Mg-Nb-In compound Mg2NbIn [P4/mmm], neutral magnesium-on-indium antisite defect, supercell size: 32 atoms by DFT-r2SCAN → average outward movement of the atoms coordinating the defect site -0.003 Å, largest displacement magnitude among host-lattice atoms 0.025 Å
LiBaBi [P4/nmm], neutral Bi vacancy, 24-atom cell by DFT-r2SCAN → average outward movement of the atoms coordinating the defect site 0.074 Å, largest displacement magnitude among host-lattice atoms 0.075 Å
Hg5ZnSeTe5 [P1], neutral zinc-on-mercury antisite defect (site 3 of 5), supercell size: 36 atoms by DFT-r2SCAN → average outward movement of the atoms coordinating the defect site -0.168 Å, largest displacement magnitude among host-lattice atoms 0.180 Å
scandium platinum carbide (Sc3PtC) [Imma], neutral vacancy on the platinum sublattice, supercell size: 30 atoms by DFT-r2SCAN → average outward movement of the atoms coordinating the defect site 0.092 Å, largest displacement magnitude among host-lattice atoms 0.147 Å
strontium lead telluride (Sr3PbTe4) [P4/mmm], neutral vacancy on the lead sublattice, supercell size: 32 atoms by DFT-r2SCAN → average outward movement of the atoms coordinating the defect site 0.176 Å, largest displacement magnitude among host-lattice atoms 0.267 Å
Gd2Si2O7 [C2/m], neutral O vacancy (site 3 of 3), 33-atom cell by DFT-PBEsol → average outward movement of the atoms coordinating the defect site -0.045 Å, largest displacement magnitude among host-lattice atoms 0.604 Å
lithium magnesium titanium oxide (Li2MgTiO4) [I-4m2], neutral vacancy on the oxygen sublattice (6-fold site), supercell size: 40 atoms by DFT-r2SCAN → average outward movement of the atoms coordinating the defect site 0.124 Å, largest displacement magnitude among host-lattice atoms 0.250 Å
Ca-Mg-In compound Ca3MgIn12 [P4/mmm], neutral vacancy on the calcium sublattice (site 1 of 2), supercell size: 32 atoms by DFT-r2SCAN → average outward movement of the atoms coordinating the defect site -0.108 Å, largest displacement magnitude among host-lattice atoms 0.164 Å
Mg-Ag-Ga compound Mg3Ag7Ga2 [I4/mmm], neutral vacancy on the magnesium sublattice (14-fold site), supercell size: 24 atoms by DFT-r2SCAN → average outward movement of the atoms coordinating the defect site -0.079 Å, largest displacement magnitude among host-lattice atoms 0.147 Å
copper indium aluminum oxide (Cu2InAlO4) [Pmma], neutral vacancy on the oxygen sublattice (next to 2 Al, 1 Cu and 1 In), supercell size: 32 atoms by DFT-r2SCAN → average outward movement of the atoms coordinating the defect site -0.058 Å, largest displacement magnitude among host-lattice atoms 0.847 Å
CoAl6Ge2 [P31m], neutral Al-on-Ge antisite, 27-atom cell by DFT-r2SCAN → average outward movement of the atoms coordinating the defect site -0.026 Å, largest displacement magnitude among host-lattice atoms 0.070 Å
Sr-Au-Sn compound Sr5Au2Sn5 [C2/m], neutral strontium-on-tin antisite defect (8-fold site), supercell size: 36 atoms by DFT-r2SCAN (remark: doubtful: a label or description may not fit the structure that was computed) → average outward movement of the atoms coordinating the defect site 0.080 Å, largest displacement magnitude among host-lattice atoms 0.510 Å
V-Mn-Al compound V12MnAl3 [Pmmm], neutral vacancy on the aluminum sublattice (site 2 of 2), supercell size: 32 atoms by DFT-r2SCAN → average outward movement of the atoms coordinating the defect site -0.043 Å, largest displacement magnitude among host-lattice atoms 0.252 Å
Ba-Pd-Au-Ga compound Ba2PdAu3Ga4 [P-4m2], neutral vacancy on the gallium sublattice (site 1 of 3), supercell size: 30 atoms by DFT-r2SCAN → average outward movement of the atoms coordinating the defect site 0.101 Å, largest displacement magnitude among host-lattice atoms 0.173 Å
Na2TiTeO6 [R3], neutral vacancy on the titanium sublattice, supercell size: 40 atoms by DFT-r2SCAN → average outward movement of the atoms coordinating the defect site 0.184 Å, largest displacement magnitude among host-lattice atoms 0.241 Å
Ba-Rh-Pd-Ga compound Ba2RhPdGa [P4/nmm], neutral vacancy on the gallium sublattice, supercell size: 30 atoms by DFT-r2SCAN → average outward movement of the atoms coordinating the defect site -0.178 Å, largest displacement magnitude among host-lattice atoms 0.184 Å